- rhombohedral Li$_{3}$NpCl$_{8}$ [#166]: r²SCAN+rVV10 magnetisation 0.083 T
- orthorhombic Ti$_{5}$VNi$_{4}$ [#51]: r²SCAN magnetisation 0.076 T, spin polarisation at Fermi level 9 %